Calculated properties

Calculations on Ni6InPdSn3Sb [Pmm2] with r²SCAN yield a mean distance from Pd to its 6 nearest neighbours of 2.627 Å.